Calculated properties

Q: What does HSE06 give for FeRuPt4Ni4 [P4mm]?
A: The density of states within about 0.2 eV of the Fermi level is 0.406 states/eV per atom, the spin polarisation near the Fermi level is -16.11 % and the largest spin moment on one atom is 3.420 μB.

Task: estimate the PBEsol result for LuFeSi [Cmcm].
Answer: Poisson's ratio (Hill average) 0.263, longitudinal speed of sound in a polycrystal 5.011 km/s, transverse speed of sound in a polycrystal 2.841 km/s and elastic Debye temperature 376.7 K

Task: estimate the r2SCAN+rVV10 result for IrTeBr [R3m].
Answer: volume 26 Å³/atom

Task: estimate the r²SCAN result for PdAuSn6 [R-3].
Answer: energy of formation -0.1 eV/atom